Cd1 Hg2 Te5 Zn2 (space group R3m, rhombohedral) | r²SCAN | CBM effective mass: 0.04 m0
Hg1 Mg1 S5 Zn3 (space group R3m, rhombohedral) | PBEsol | CBM effective mass: 0.15 m0
Cs2 I6 Lu1 Na1 (space group Fm-3m, cubic) | r²SCAN (remark: doubtful) | CBM effective mass: 0.94 m0
RbCdBiBr3Cl3 (space group P1) | SOGGA (remark: doubtful) | CBM effective mass: 0.92 m0
Al5 As3 In2 P4 (space group R3m, rhombohedral) | AM05 | CBM effective mass: 0.35 m0
O4 Si1 Ti1 (space group I-4, tetragonal) | WC (remark: doubtful) | CBM effective mass: 3.48 m0
Cs2 H5 Li3 (space group C2/m, monoclinic) | mTASK | CBM effective mass: 0.97 m0
Cl1 I1 Rb2 (space group Amm2, orthorhombic) | PBEsol | CBM effective mass: 0.37 m0
Mg1 Pb3 S2 Se2 (space group R-3m, rhombohedral) | HSE06 | CBM effective mass: 0.26 m0
Cl5 H2 In1 (space group P1, triclinic) | LDA | CBM effective mass: 0.68 m0
As1 Mg2 P1 Sr1 (space group P3m1, trigonal), 1 + 1 superlattice | LDA | CBM effective mass: 0.37 m0
IrPTe (space group P213) | LDA | CBM effective mass: 0.54 m0